Calculated properties

With DFT (r2SCAN), we obtain for Ge1 Ni1 Pd1 in P4/nmm a density of states within about 0.2 eV of the Fermi level of 0.165 states/eV per atom.
With DFT (PBEsol), we obtain for Ca1 Cu2 P2 in I4/mmm a density of states within about 0.2 eV of the Fermi level of 0.320 states/eV per atom, a Drude plasma energy (mean over directions) of 3.349 eV, a Drude plasma energy (in the basal plane) of 3.239 eV, a Drude plasma energy (along c) of 3.559 eV, a resistivity times mean free path, ρλ (mean over directions) of 21.89 10⁻¹⁶ Ω m² and a resistivity times mean free path, ρλ (in the basal plane) of 25.35 10⁻¹⁶ Ω m².
With DFT (PBEsol), we obtain for Mo1 N1 Nb1 in P3m1 a density of states within about 0.2 eV of the Fermi level of 0.610 states/eV per atom and a mean Fermi velocity of 5.496 10⁵ m/s.
With rSCAN, we obtain for C1 N1 Nb1 Zr1 in P4/mmm a density of states within about 0.2 eV of the Fermi level of 0.358 states/eV per atom and a mean Fermi velocity of 8.117 10⁵ m/s.
With DFT (r2SCAN), we obtain for Ni2 Pd1 Pt1 Si4 in Pm (+1.5% uniaxial deformation along [010]) a density of states within about 0.2 eV of the Fermi level of 0.218 states/eV per atom.
Calculations on Ir2GaSb in P-6m2 (+4.5% shear strain between [11-20] and [1-100]) with DFT (LDA) yield a density of states within about 0.2 eV of the Fermi level of 0.406 states/eV per atom and a mean Fermi velocity of 7.166 10⁵ m/s.
Calculations on PbGeAs2 in R3m with rev-vdW-DF2 yield a density of states within about 0.2 eV of the Fermi level of 0.170 states/eV per atom and a mean Fermi velocity of 3.418 10⁵ m/s.
Calculations on TaVC2 in P-6m2 with DFT (PBE) yield a density of states within about 0.2 eV of the Fermi level of 0.572 states/eV per atom and a mean Fermi velocity of 4.435 10⁵ m/s.